Computed values

Within r2SCAN meta-GGA, Pd6GaAl5 [#71] is found to have a volume of 14.2 Å³/atom.
Zn4BeS5 [#119] was studied in r2SCAN meta-GGA, where its electron mass (in the ab plane) equals 0.24 m_e and its electron mass (along c) equals 0.28 m_e.
Within r2SCAN meta-GGA, CaZn [#63] is found to have an absorption of a small sphere in water (400 to 700 nm) of 46 μm²/μm³ and an absorption of a small sphere in water (700 to 1350 nm) of 3.8 μm²/μm³.
Within r2SCAN meta-GGA, CaCuScTeSe2 [#63] is found to have an electron effective mass of 0.87 m_e.
Within r²SCAN+rVV10, Eu4As2O [#139] is found to have a nearest neighbours (Eu–O) of 2.36 Å and a nearest neighbours (Eu–As) of 3.04 Å.
Ag8Au2Zn [#12] was studied in r2SCAN meta-GGA, where its reflectance (450 nm) equals 78 %, its reflectance (550 nm) equals 93 %, its reflectance (633 nm) equals 94 % and its reflectance (650 nm) equals 94 %.
Within r2SCAN meta-GGA, Sc4ZrRu5 [#123] is found to have an interband ε2 (3 eV) of 14 and an interband ε2 (5 eV) of 11.
BaZn(BO3)F [#174] was studied in r2SCAN meta-GGA, where its shear modulus equals 32.1 GPa, its Young's modulus equals 86.2 GPa, its Poisson ratio equals 0.34, its density equals 4.89 g/cm³, its hydrostatic bulk modulus equals 91.4 GPa and its universal anisotropy index equals 0.36.
Ce2Ni7-type Th2Fe7 was studied in r2SCAN meta-GGA, where its nearest neighbours (Fe–Fe) equals 2.51 Å and its nearest neighbours (Th–Fe) equals 2.98 Å.
SrCoNi2 [#166] was studied in r2SCAN meta-GGA, where its plasma frequency equals 3.89 eV, its rms Fermi velocity equals 3.12 ×10⁵ m/s, its resistivity times mean free path equals 12.2 ×10⁻¹⁶ Ω m², its lowest plasma frequency equals 2.48 eV, its highest plasma frequency equals 4.43 eV and its resistivity times mean free path along best axis equals 9.19 ×10⁻¹⁶ Ω m².
Ta7Ir6 [#166] was studied in r2SCAN meta-GGA, where its reflectance (450 nm) equals 55 %, its reflectance (550 nm) equals 55 %, its reflectance (633 nm) equals 54 % and its reflectance (650 nm) equals 54 %.
Within r²SCAN+SOC, V2CrZn [#123] is found to have a magnetic anisotropy constant of -0.11 MJ/m³ and a magnetic anisotropy energy of -0.018 meV per magnetic atom.
Sn3Te2I2 [#12] was studied in r²SCAN+rVV10, where its computed least direct gap with spin-orbit coupling equals 0.59 eV.
CuB2C8N8 [C2/m] was studied in r²SCAN+rVV10, where its mean Bader basin volume (Cu) equals 8.9 Å³, its mean Bader basin volume (B) equals 1.9 Å³, its mean Bader basin volume (C) equals 12.1 Å³ and its mean Bader basin volume (N) equals 20.7 Å³.
Sr2PaH8 [#71] was studied in HSE06 hybrid DFT, where its computed least direct gap equals 1.33 eV.
Within r2SCAN meta-GGA, Zr3Co4Ge2Si2 [#71] (remark: metallic, and in good metals electrons carry most of the heat) is found to have a bulk over shear modulus of 1.48, a longitudinal sound speed of 6.45 km/s, a transverse sound speed of 3.85 km/s, a mean sound speed of 4.26 km/s, a Debye temperature of 520 K and a minimum lattice thermal conductivity of 1.3 W/(m K).
Within r2SCAN meta-GGA, Ta3NbW2 [#123] is found to have a reflectance (450 nm) of 49 %, a reflectance (550 nm) of 49 %, a reflectance (633 nm) of 55 % and a reflectance (650 nm) of 56 %.
Within r2SCAN meta-GGA, Zr6Bi2P [#189] is found to have a bulk modulus of 113 GPa.
Pd2VTe3 [P21/m] was studied in r²SCAN+rVV10, where its sizes of spin moments (with spin-orbit coupling, V) equals 1.31 μB.
Within r2SCAN meta-GGA, La2ScSb2 [#127] is found to have a mean spins with what they induce (Sc) of 0.74 μB.
Within HSE06 hybrid DFT, Nb4CTe5 [#12] is found to have a computed band gap with spin-orbit coupling of 0.00 eV.
La2CuFeO6 [C2/m] was studied in r²SCAN+U, where its computed band gap equals 0.52 eV.
Within r2SCAN meta-GGA, MnPd7Te2 [I4/mmm] is found to have a colour CIELAB (L*) of 82, a colour CIELAB (a*) of -1, a colour CIELAB (b*) of 5 and a colour CIELAB (C*) of 5.
C19H30I2N5Rh [#1] was studied in r²SCAN+rVV10, where its formation energy equals -0.11 eV/atom.